With DFT-PBE, we obtain for orthorhombic Ba$_2$O$_6$TiZr in Amm2 a mean electron effective mass of 0.74 electron masses.